Computed values

Task: estimate the r²SCAN result for O$_6$Os$_2$Sr(10$\bar{1}$1) in P$\bar{3}$1m (10.2 Å thick).
Answer: γ$_{surf}$ 0.77 J m⁻²

Q: What does TM give for Ag$_2$InO$_4$Sc(11$\bar{2}$0) in P$\bar{3}$m1 (8.1 Å thick)?
A: The EA is 3.97 eV.

Task: estimate the HSE result for IrO$_6$PoRb(11$\bar{2}$0) in P312 (5.5 Å thick) (remark: doubtful: the cell may not be fully relaxed).
Answer: EA 5.20 eV

Q: What does PET-OMAD-S (machine-learned potential) give for Au$_2$GaScZn$_2$(11$\bar{2}$0) in P$\bar{3}$m1 (8.9 Å thick)?
A: The γ$_{surf}$ is 1.08 J m⁻².